Computed values

Compound	Symmetry	Theory	Volume [Å³/atom]
Hf2N (dihafnium nitride)	P-3m1	r2SCAN meta-GGA	15
PrY3In4(AsO4)8	I-42m	B3LYP	13